DFT results

r²SCAN predicts that AlVMo2O6 (R32) has a net magnetic moment of 0.0 μB/atom.
r²SCAN gives Cs2SnI2Cl2 (I4/mmm) a formation energy of -1.6 eV/atom.
r²SCAN predicts that SrCu6 (P-31m) has a density of 6.54 g/cm³, an energy above competing phases of 92 meV/atom, a cohesive energy of 3.55 eV/atom and a states at Fermi level of 0.39 per eV per atom.
HSE gives Sb2O3 (P4_2/nmc) a computed least direct gap of 2.92 eV. When Sb2O3 (orthorhombic, Pccn) is measured, the optical gap is 3.3 eV.
GGA-PBE predicts that Ho3Al2 (P4_2/mnm) has a formation energy of -0.3 eV/atom.
r2SCAN+rVV10 predicts that anticotunnite Li2S has a formation energy of -1.5 eV/atom. Experimentally, Li2S (Fm-3m) has a formation enthalpy of -446.6 kJ/mol (298 K).
GGA-PBE predicts that Ta2Ge (I4/mcm) has a density of 14.13 g/cm³, a cohesive energy of 6.95 eV/atom and a states at Fermi level of 0.64 per eV per atom.
r2SCAN+U predicts that W2Cl6F (P4_2/mmc) has a volume of 26 Å³/atom.
r²SCAN predicts that BaMnO2 (I-42d) has a largest altermagnetic splitting of 0.04 eV and a lead of the best altermagnetic order over the best other of 18.4 meV per magnetic atom.
r²SCAN gives CaMnCoB6 (Imm2) a bulk modulus of 195 GPa.
r2SCANh predicts that TlAcSe2 (I4_1/amd) has a computed least direct gap of 2.44 eV, a density of 7.26 g/cm³ and an energy above competing phases of 35 meV/atom.
r²SCAN gives Li2SnO3 (C2/c) a formation energy of -2.1 eV/atom.
GGA-PBE predicts that Rb3NaSn4 (Cmcm) has a net magnetic moment of 0.0 μB/atom.
r2SCAN+rVV10 predicts that Ba5PbP2 (C2/c) has a formation energy of -1.1 eV/atom.
PBE+D3 gives CuBr (R3m) a density of 6.11 g/cm³. As measured, CuBr (γ, F-43m) has a density of 5.137 g/cm³ (289 K, pycnometry).
r²SCAN gives CeTh (P4/nmm) (treated as non-magnetic) a density of 10.58 g/cm³, a cohesive energy of 4.93 eV/atom and a states at Fermi level of 1.786 per eV per atom.